First-principles data

With PBE0, we obtain for the Nb-Zr pair (Nb_{Hf}–Zr_{Hf}) in monoclinic hafnium oxide (P2_1/c, No. 14) a binding energy (positive if they attract) (Nb_Hf(+1) + Zr_Hf(0) → Nb_Hf–Zr_Hf(+1)) of 0.01 eV, a binding energy (positive if they attract) (Nb_Hf(0) + Zr_Hf(0) → Nb_Hf–Zr_Hf(0)) of 0.01 eV and a binding energy (positive if they attract) (Nb_Hf(-1) + Zr_Hf(0) → Nb_Hf–Zr_Hf(-1)) of 0.03 eV.

With r2SCAN, we obtain for the B-B pair (B_{C}–B_{C}) in 4H-silicon carbide a binding energy (positive if they attract) (B_C(0) + B_C(+1) → B_C–B_C(+1)) of 0.83 eV, a binding energy (positive if they attract) (B_C(0) + B_C(0) → B_C–B_C(0)) of 0.84 eV, a binding energy (positive if they attract) (B_C(-1) + B_C(0) → B_C–B_C(-1)) of 0.47 eV and a binding energy (positive if they attract) (B_C(-1) + B_C(-1) → B_C–B_C(-2)) of -0.47 eV.

With HSE06, we obtain for the S-Si pair (S_{N}–Si_{Ga}) in alpha-gallium nitride a binding energy (positive if they attract) (Fermi level at the valence band's top) of -0.76 eV, a binding energy (positive if they attract) (Fermi level at mid-gap) of -0.76 eV, a binding energy (positive if they attract) (Fermi level at the conduction band's bottom) of -0.76 eV and a binding energy (positive if they attract) (between neutral defects) of -0.76 eV.

With r2SCAN, we obtain for the vacancy-H pair (V_{As}–H_{i}) in cubic boron arsenide (remark: v_As–H_i can rearrange into a lower defect; v_As(+1) can rearrange into a lower defect) a binding energy (positive if they attract) (v_As(+1) + H_i(0) → v_As–H_i(+1)) of 3.36 eV.

Calculations on the Sb-vacancy pair (Sb_{Ge}–V_{Ge}) in rutile germanium dioxide with HSE06 (remark: the host may rearrange around Sb_Ge–v_Ge(0); the host may rearrange around v_Ge(-1); v_Ge can rearrange into a lower defect) yield a binding energy (positive if they attract) (Sb_Ge(+1) + v_Ge(-1) → Sb_Ge–v_Ge(0)) of 1.08 eV.

Calculations on the F-Mg pair (F_{O}–Mg_{Al}) in corundum (alumina) with HSE06 yield a binding energy (positive if they attract) (F_O(+1) + Mg_Al(0) → F_O–Mg_Al(+1)) of 0.38 eV, a binding energy (positive if they attract) (F_O(+1) + Mg_Al(-1) → F_O–Mg_Al(0)) of 0.78 eV and a binding energy (positive if they attract) (F_O(-1) + Mg_Al(-1) → F_O–Mg_Al(-2)) of -0.12 eV.

Calculations on the Mg-Cu pair (Mg_{Si}–Cu_{i}) in α-quartz silica with PBE0 (remark: Mg_Si–Cu_i can rearrange into a lower defect) yield a binding energy (positive if they attract) (Mg_Si(-2) + Cu_i(+1) → Mg_Si–Cu_i(-1)) of 2.97 eV.

With HSE06, we obtain for Bi on Si's site next to Zn on Si's site in diamond cubic Si (Fd-3m) a binding energy (positive if they attract) (Fermi level at the valence band's top) of 0.66 eV, a binding energy (positive if they attract) (Fermi level at mid-gap) of 1.27 eV, a binding energy (positive if they attract) (Fermi level at the conduction band's bottom) of 1.28 eV and a binding energy (positive if they attract) (between neutral defects) of 1.77 eV.

Calculations on the N-Nb pair (N_{O}–Nb_{Zr}) in m-zirconia with r2SCAN (remark: N_O–Nb_Zr(+5) may not be converged) yield a binding energy (positive if they attract) (N_O(+4) + Nb_Zr(+1) → N_O–Nb_Zr(+5)) of -0.53 eV.

With r2SCAN, we obtain for the vacancy-H pair (V_{Si}–H_{i}) in zinc-blende Si0.5Ge0.5 (an ordered alloy) a binding energy (positive if they attract) (v_Si(0) + H_i(+1) → v_Si–H_i(+1)) of 1.65 eV, a binding energy (positive if they attract) (v_Si(-1) + H_i(+1) → v_Si–H_i(0)) of 1.88 eV, a binding energy (positive if they attract) (v_Si(0) + H_i(-1) → v_Si–H_i(-1)) of 1.97 eV, a binding energy (positive if they attract) (v_Si(-1) + H_i(-1) → v_Si–H_i(-2)) of 1.53 eV and a binding energy (positive if they attract) (v_Si(-2) + H_i(-1) → v_Si–H_i(-3)) of 1.28 eV.

Calculations on B on Si's site next to Si on N's site in beta-Si3N4 (P63/m) with HSE06 (remark: B_Si–Si_N(-2) can rearrange into a lower defect; B_Si–Si_N can rearrange into a lower defect) yield a binding energy (positive if they attract) (B_Si(-1) + Si_N(-1) → B_Si–Si_N(-2)) of 0.21 eV.

Calculations on the Y-vacancy pair (Y_{Al}–V_{Al}) in wurtzite aluminum nitride (P6_3mc, No. 186) with HSE06 (remark: Y_Al–v_Al can rearrange into a lower defect; v_Al can rearrange into a lower defect) yield a binding energy (positive if they attract) (Fermi level at mid-gap) of 0.65 eV, a binding energy (positive if they attract) (Fermi level at the conduction band's bottom) of 0.66 eV and a binding energy (positive if they attract) (between neutral defects) of 0.19 eV.

Calculations on the N-vacancy pair (N_{O}–V_{In}) in IGZO (InGaZnO4) (P2/m, No. 10) (an ordered alloy) with HSE06 (remark: the host may rearrange around v_In(0)) yield a binding energy (positive if they attract) (N_O(+1) + v_In(0) → N_O–v_In(+1)) of 5.03 eV and a binding energy (positive if they attract) (N_O(0) + v_In(0) → N_O–v_In(0)) of 3.17 eV.

With r2SCAN, we obtain for the F-Mg pair (F_{O}–Mg_{Ga}) in β-gallium oxide a binding energy (positive if they attract) (F_O(+1) + Mg_Ga(0) → F_O–Mg_Ga(+1)) of 0.42 eV and a binding energy (positive if they attract) (F_O(+1) + Mg_Ga(-1) → F_O–Mg_Ga(0)) of 0.74 eV.

With HSE06, we obtain for the Sc-Ta pair (Sc_{Hf}–Ta_{Hf}) in ordered Hf0.5Zr0.5O2 (Pc, No. 7) (an ordered alloy) (remark: some electrons of Sc_Hf–Ta_Hf(-4) may be the host's own; some electrons of Ta_Hf(-3) may be the host's own) a binding energy (positive if they attract) (Sc_Hf(-1) + Ta_Hf(-3) → Sc_Hf–Ta_Hf(-4)) of -0.24 eV.

Calculations on the Si-F pair (Si_{In}–F_{i}) in bixbyite indium oxide with HSE06 (remark: the host may rearrange around Si_In–F_i(+1); Si_In–F_i can rearrange into a lower defect; F_i(+1) can rearrange into a lower defect; F_i can rearrange into a lower defect) yield a binding energy (positive if they attract) (Fermi level at the host's own trapped hole's level) of 0.92 eV.

With HSE06, we obtain for the Al-P pair (Al_{Si}–P_{Si}) in hafnium silicate (HfSiO4) (I4_1/amd, No. 141) a binding energy (positive if they attract) (Fermi level at the valence band's top) of -0.13 eV, a binding energy (positive if they attract) (Fermi level at mid-gap) of 0.29 eV and a binding energy (positive if they attract) (between neutral defects) of 6.32 eV.